Calculated properties

Calculations on a surface Ru atom (bonded to 9 Ru, and to N of the adsorbate; 1.2 Å below the adsorbate-free surface's top heavy atom) beside intact adsorbed (3-aminopropyl)triethoxysilane on (2×2)-O_hcp/Ru(0001) at θ_O = 0.25 (at a coverage of 0.57/nm²) with r²SCAN on r²SCAN+rVV10 geometries yield a Q_Bader of Ru (ground state) of 0.13 e and a Bader charge on Ru in the core-hole state, including the charge of the hole of -0.17 e.